Simulation summary

2H-MoS2:Zr (P63/mmc, 12.5% Mo-site substitution, [Zr] = 2.3×10²¹ cm⁻³), layered bulk, periodic neutral impurities, cell held at the host r2SCAN+rVV10 lattice, point group -6m2 at the dopant
functional: r2SCAN+rVV10
remark: not checked against measurements
mean NN distance d_NN of Zr: 2.482 angstrom
Zr displacement from the substitutional site: 0.00 angstrom
average nearest-neighbor distance of the replaced atom in the undoped crystal: 2.405 angstrom

amorphous indium gallium oxide with an atomic In:Ga ratio of 1:1, O atom (neighbours In at 2.03 Å (which has 5 O), In at 2.09 Å (6 O), In at 2.12 Å (5 O)), melt-quench model no. 5, without defects, 1 eV smearing, energy calibration from the experimental ZnO peak position
functional: r2SCAN with half a core hole
remark: not checked against measurements; a learned potential made the glass
O K-edge absorption intensity at the top of peak 1 of 4 (as a cross section): 0.94 Mb
absolute height of the 2nd of 4 peaks in the oxygen K-edge absorption spectrum: 0.95 Mb
σ_abs at the 3rd of 4 O K-edge peaks: 0.76 Mb
cross section at the 4th of 4 maxima in the O K-edge XANES: 0.47 Mb

Si4O5N2 glass, reaction Si-O + HCl → Si-Cl + H-O of one molecule with one Si-O bond, attack at the Si of one SiO3N1 unit, 1.62 Å bond taken as typical, leaving O shared by 2 Si with a bridging angle of 124°
functional: PBE0-D3(BJ) on r2SCAN+rVV10 geometries
remark: not checked against measurements; a learned potential made the glass
pre-reaction complex (PRC) formation energy from the free gas molecule and the empty glass host: -0.11 eV

reaction H2O2* → 2 OH* on Ir(111) precovered with 2.5 Me-amd per nm², 1.61 nm² cell, Me-amd: N,N'-dimethylacetamidinate
functional: r2SCAN+rVV10//rev-vdW-DF2
remark: the same calculation in rev-vdW-DF2 missed its lab check on clean surfaces' barriers
E_a from the adsorbed reactant: 0.14 eV
reverse activation energy relative to the separately adsorbed products: 2.60 eV

Si vacancy with added 4 H near the interface of HfO2 on Si(001), depth 3.1 Å in the Si, upper (001) face against HfO2, interface 1
functional: HISS
remark: one site in one model; includes a wider rearrangement of the stack; its rebonding leaves an atom further out short of a bond; its depth differs with its charge; not checked against measurements
total binding energy with respect to 4 isolated H atoms (positive = stable), with the charge state held at +2: 11.11 eV
binding energy relative to 4 free H atoms (positive if bound), Fermi level at the VBM of Si: 11.11 eV
binding energy of 4 H atoms with respect to free atoms, positive for bound, Fermi level at the middle of the Si band gap: 11.48 eV

initially bare Ge(100), with buckled dimers (p(2×2)), after adsorbing 3.1 S per nm², removal of one surface atom as GeS(g), 1.28 nm² cell
functional: HSE06//r2SCAN+rVV10
remark: not checked against measurements; a rebuilt layer, which a real surface needn't reach; an upper bound
minimum removal energy over the sites sampled, any ligands coming from the surface: 2.65 eV

CH3OH on Rh(211) precovered with C5HF6O2 (hfac) at 1.7 per nm², 1.78 nm² cell, hfac: hexafluoroacetylacetonate
functional: optB88-vdW//rev-vdW-DF2
remark: the same calculation in rev-vdW-DF2 missed its lab check on clean surfaces; the layer has a lower arrangement that the search missed; the search may have missed a lower arrangement of the layer; the clean surface's cell may differ in width
E_ads − E_ads(clean surface), positive if weaker: -0.46 eV

boron-doped InP (F-43m) with a dopant concentration of 6.1×10²⁰ atoms/cm³ (3.12% of the indium replaced), without spin-orbit coupling, r2SCAN+rVV10 cell size and shape kept as before doping, periodically spaced neutral dopants
functional: TASK on r2SCAN geometries
remark: the same calculation in HSE06 missed its lab check
calculated E_g(doped) − E_g(undoped), taken between host-like band edges: -0.227 eV